compound & space group & case & theory & result \\
\hline
TlCuHfTe3 & Pnma, No. 62 & - & r²SCAN+rVV10 & ΔHf -0.63 eV/atom \\
Sc3C4 & P4/mcc, No. 124 & - & r2SCAN & calculated density 3.63 g/cc; energy above the lowest-energy combination of other phases 30 meV atom⁻¹; E_coh 6.60 eV/atom; electronic density of states at the Fermi level N(EF) 0.33 per eV per atom \\
LuMgGaO4 & R3m, No. 160 & - & r2SCAN & net magnetic moment μ 0.00 μ_B/atom \\
hafnium titanate & Pca2_1, No. 29 & - & r2SCAN & volume 10.8 Å³ per atom \\
LiTiWCo2As3 & P3m1, No. 156 & - & r2SCAN & calculated density 7.44 g/cc; energy above the lowest-energy combination of other phases 53 meV atom⁻¹; E_coh 4.53 eV/atom \\
iron silicon sulfide & P-42m, No. 111 & - & r²SCAN with the gap of HSE06, with independent particles & imaginary refractive index k of the film at 193 nm 0.88; refractive index n of the film at 193 nm 1.99 \\
TlLa2VW2O12 & C2/c, No. 15 & temperature: 300 & Boltzmann equation in PET-MAD, on a structure that the potential relaxed and DFT didn't & proportion of lattice thermal conductivity due to interband phonon tunnelling at 300 K (Boltzmann transport, machine-learned interatomic potential) 57.34 %; relative contribution of four-phonon processes to the scattering of heat-carrying modes at 300 K, from the Boltzmann transport equation with a machine-learned potential 12.8 %; phonon mean free path at 50% cumulative lattice thermal conductivity at 300 K (BTE, machine-learning potential) 1.0 nm; lattice thermal conductivity κa at 300 K (Boltzmann transport, ML potential) 0.83 W/m·K; lattice contribution to the thermal conductivity along b at 300 K (Boltzmann transport, ML interatomic potential) 0.72 W/m·K; c-axis κ_lat at 300 K from Boltzmann transport with a machine-learned force field 0.82 W/m·K \\
Cu3GaAl2O6 & P-3m1, No. 164 & - & r2SCAN & shear elastic modulus 80 GPa; elastic modulus 209 GPa \\